Computed values

| compound | symmetry | case | functional | result | measured |
|---|---|---|---|---|---|
| zinc-blende gallium nitride | - | biaxially strained by +2.4% in the (001) plane | DFT (PBEsol) | minimum optical phonon frequency ω_min at the Γ point (imaginary modes negative) 506.9 cm⁻¹; average high-frequency dielectric constant 6.107 | unstrained GaN (zinc blende, F-43m): electronic permittivity = 5.35 (single crystal, 300 K) |
| Au3Sn | No. 139 | - | DFT (PBEsol) | minimum optical phonon frequency ω_min at the Γ point (imaginary modes negative) 64.22 cm⁻¹ | - |